Calculated properties

1. Zn8Hf [I4/mmm], (100) face, 8.3 Å thick: SCAN+rVV10 work function φ 4.49 eV
2. AlIrV6 [Pm-3], silver dopant on an iridium site (Ag_Ir), substituted fraction x = 1/4: r²SCAN+SOC substitution energy 3.53 eV
3. BiYLaTe [R3m], phosphorus dopant on a tellurium site (P_Te), substituted fraction x = 1/7: r2SCAN meta-GGA a-axis length 4.517 Å, lattice constant c 22.05 Å, average of the 6 shortest interatomic distances from the doping site 2.964 Å, lattice volume change on a per-atom basis -1.530 %
4. InCu4Pd [F-43m]: r²SCAN+SOC density of states N(E) averaged over approximately E_F ± 0.4 eV 0.345 states/eV per atom
5. CaZrIr2 [P4/mmm], (110) surface, 11.4 Å film: DFT (PBEsol) work function φ 3.76 eV
6. AgAu4Mn [P4/mmm]: HSEsol (remark: not the ground state) magnetic moment 0.76 μ_B/atom
7. Mg3Sc4Hf [P4/mmm], neutral Sc-on-Mg antisite (site 1 of 2), 32-atom cell, from the pure elements: r²SCAN-L (remark: doubtful: it includes the strain energy of another functional's geometry) formation energy E_f 0.33 eV
8. silicon(IV) oxide (SiO2) [P1], neutral boron interstitial (B_i), calculated in a cell of 24 atoms: BLYP total spin magnetic moment of the cell 1 Bohr magnetons, maximum site-projected spin moment 0.654 Bohr magnetons
9. monoclinic gadolinium sesquioxide [C2/m], lutetium dopant on a gadolinium site (Lu_Gd) (site 1 of 3), substituted fraction x = 1/12: MACE-MPA-0 (machine-learned potential) substitution energy -0.26 eV
10. GaCuSr2O3S [P4/nmm], (100) face, 7.7 Å thick: HSE12 IP 4.13 eV
11. W2N3 [Cm], Mn substituting for W (site 1 of 3), 1 in 12: r2SCAN meta-GGA density of states N(E) averaged over approximately E_F ± 0.4 eV 0.291 states/eV per atom
12. MgCd4BeS3Te3 [Cm]: DFT (PBEsol) average volume per atom 26.6 Å3/atom